First-principles data

[DFT-PBEsol] Y2Al3As2 (space group C2/m), (001) surface, 7.0 Å film: surface formation energy = 0.71 J m-2
[DFT (r2SCAN)] gamma-CMo(11-20) surface, 10.1 Å slab (remark: doubtful: it includes the strain energy of another functional's geometry): surface formation energy = 3.56 J m-2
[PET-OMAD-S (machine-learned potential)] SrCaOsH6 (space group F-43m), (110) surface, 10.4 Å film: surface formation energy = 0.66 J m-2
[MACE-MPA-0 (machine-learned potential)] m-HfO2(001) surface, 7.9 Å slab: surface formation energy = 1.11 J m-2
[DFT (LDA)] AsCaFe2P(100) surface (space group I4mm), 5.8 Å slab (remark: doubtful: it includes the strain energy of another functional's geometry): surface formation energy = 2.00 J m-2
[DFT (r2SCAN)] ordered NbAs0.5P0.5(010) surface (space group Imm2), 15.3 Å slab: surface formation energy = 2.63 J m-2
[DFT-PBEsol] As2In3Sb(100) surface (space group I-4m2), 4.4 Å slab: surface formation energy = 0.43 J m-2
[PET-OMat-S (machine-learned potential)] Mg2O3Zn(001) surface (space group Immm), 13.5 Å slab: surface formation energy = 2.01 J m-2
[DFT-PBEsol] wurtzite AsIn(10-10) surface, 11.2 Å slab: surface formation energy = 0.48 J m-2 [experiment: AsIn (F-43m): surface energy = 0.43 J/m² (single crystal, (110) face, indentation)]
[DFT-PBE] ordered Ge0.5Si0.5O2(110) surface (space group C2221), 5.1 Å slab: surface formation energy = 0.56 J m-2
[DFT (LDA)] CoGa2Ru(110) surface (space group P4/mmm), 4.1 Å slab: surface formation energy = 2.13 J m-2
[PET-OMat-S (machine-learned potential)] beta-N4Si3(0001) surface, 5.9 Å slab: surface formation energy = 2.61 J m-2 [experiment: N4Si3 (phase not stated): mean surface energy = 1.8 J/m² (clean powder)]
[PET-OMat-S+D3(BJ) (machine-learned potential)] pseudobrookite-type MgO5Ti2(001) surface, 10.1 Å slab: surface formation energy = 1.42 J m-2
[PET-OMAD-S (machine-learned potential)] CuInO2 (space group R3m), (11-20) surface, 3.5 Å film: surface formation energy = 0.61 J m-2
[DFT-PBEsol] PbCrO4 (space group Cmmm), (010) surface, 10.1 Å film: surface formation energy = 0.55 J m-2
[DFT (LDA)] Co3V(100) surface (space group I4/mmm), 6.9 Å slab (remark: doubtful: it includes the strain energy of another functional's geometry): surface formation energy = 3.77 J m-2
[MACE-MPA-0 (machine-learned potential)] ordered Cd0.25Zn0.75O(11-20) surface (space group P3m1), 6.6 Å slab: surface formation energy = 0.72 J m-2
[MACE-MPA-0 (machine-learned potential)] hcp Pb (space group P63/mmc), (10-10) surface, 14.9 Å film: surface formation energy = 0.27 J m-2 [experiment: Pb (fcc, Fm-3m): mean surface energy = 0.56 J/m²]
[DFT-PBEsol] CuPt-ordered In2PAs (space group R3m), (11-20) surface, 8.5 Å film: surface formation energy = 0.58 J m-2
[DFT-PBEsol] N3NbTi2(001) surface (space group I4/mmm), 19.2 Å slab: surface formation energy = 1.59 J m-2
[DFT-PBEsol] Ti2NbCN2 (space group Immm), (001) surface, 4.6 Å film: surface formation energy = 2.78 J m-2
[DFT-PBEsol] Cu5Ni(110) surface (space group P4/mmm), 5.3 Å slab: surface formation energy = 1.99 J m-2
[DFT (LDA)] AuBiO3(010) surface (space group Ama2), 19.8 Å slab (remark: doubtful: it includes the strain energy of another functional's geometry): surface formation energy = 0.90 J m-2
[EAM (force field)] Al(001) surface, 10.0 Å slab: surface formation energy = 1.00 J m-2 [experiment: Al (Fm-3m): mean surface energy = 1.12 J/m²]
[DFT-PBEsol] Fe2Ni(100) surface (space group C2/m), 18.4 Å slab: surface formation energy = 2.45 J m-2
[DFT-PBEsol] NbRu2Ti(110) surface (space group Fm-3m), 8.7 Å slab: surface formation energy = 2.38 J m-2
[DFT-PBE] InGaAs2 (space group P3m1), (11-20) surface, 6.3 Å film: surface formation energy = 0.43 J m-2
[DFT-PBEsol] CNZr3(0001) surface (space group R-3), 15.8 Å slab: surface formation energy = 2.96 J m-2
[DFT-PBEsol] InN(11-20) surface, 5.3 Å slab: surface formation energy = 1.49 J m-2
[TPSS] AlCoO3(0001) surface (space group R-3), 12.9 Å slab (remark: doubtful: it includes the strain energy of another functional's geometry): surface formation energy = 1.59 J m-2
[LAK] CNNaO(11-20) surface (space group R3m), 6.9 Å slab (remark: doubtful: it includes the strain energy of another functional's geometry): surface formation energy = 0.32 J m-2
[MACE-MPA-0 (machine-learned potential)] O4VW(100) surface (space group Cmmm), 6.6 Å slab: surface formation energy = 1.20 J m-2